According to vdW-DF3-opt1, a neutral Zn monovacancy (6-fold site) in Ca1 Zn2 (#194) (supercell of 36 atoms) has a density of states within about 0.4 eV of the Fermi level of 0.500 states/eV per atom.

At the SCAN level, Sc1 Si1 Ti1 (#129) shows a density of states within about 0.4 eV of the Fermi level of 0.822 states/eV per atom.

According to MGGAC, neutral Pd on the Mg site (next to 4 Hf, 2 Mg and 8 Pd) in Hf1 Mg3 Pd4 (#139) (supercell of 32 atoms) has a density of states within about 0.4 eV of the Fermi level of 0.541 states/eV per atom.

According to HSE06, Au2 Pt1 Sc4 Zn1 (#166) has a density of states within about 0.4 eV of the Fermi level of 0.489 states/eV per atom.

According to PBEsol, Mg replacing Ag in Ag1 Au1 Cu4 Sn2 (#38) (1 in every 4 substituted) has a density of states within about 0.4 eV of the Fermi level of 0.258 states/eV per atom.

According to r2SCAN+D3(BJ), Nb replacing Ti in In3 Rh2 Ti3 (#189) (1 in every 9 substituted) has a density of states within about 0.4 eV of the Fermi level of 0.600 states/eV per atom.

According to HSE06, Ir5 Ta3 (#65) has a density of states within about 0.4 eV of the Fermi level of 0.483 states/eV per atom.

At the r2SCAN+SOC level, Ga substituting for In in Sr6In2NF (Fm-3m) (1 in 8) shows a density of states within about 0.4 eV of the Fermi level of 0.606 states/eV per atom.

At the MS-PBEl level, a neutral Ga-on-Hf antisite (site 2 of 2) in Hf4GaAsN2 (P-6m2) (32-atom cell) shows a density of states within about 0.4 eV of the Fermi level of 0.324 states/eV per atom.

According to OFR2, As1 Cu3 S1 Se3 (#8) has a density of states within about 0.4 eV of the Fermi level of 0.356 states/eV per atom.

At the PBEsol level, Mn replacing Bi (11-fold site) in Ag1 Au4 Bi2 In3 (#156) (1 in every 6 substituted) shows a density of states within about 0.4 eV of the Fermi level of 0.408 states/eV per atom, a spin polarisation near the Fermi level of -7.29 %, a net spin moment of the cell of 4.241 μB and a largest spin moment on one atom of 3.793 μB.

At the LDA level, Cl replacing Se in Cu3 Mo1 Se4 (#215) (1 in every 16 substituted) shows a density of states within about 0.4 eV of the Fermi level of 0.733 states/eV per atom.